First-principles data

Calculations on a Zn atom (bonded to 3 O; 3.97 Å from the defect) at an O vacancy holding one H (charge +1; as H on metal; the missing O was bonded to 2 Ga and 1 Zn; nearest metals Zn at 2.0 Å, Ga at 2.5 Å, Ga at 3.3 Å, In at 3.6 Å and In at 3.7 Å) in low-density non-crystalline InGaZnO4 (mass density 4.75 g/cm³) with HSE06 on r²SCAN geometries (remark: such values missed their lab check; a learned potential made the glass; includes a lasting rearrangement of the glass) yield a ⁶⁷Zn quadrupolar coupling constant C_Q of 50.1 MHz.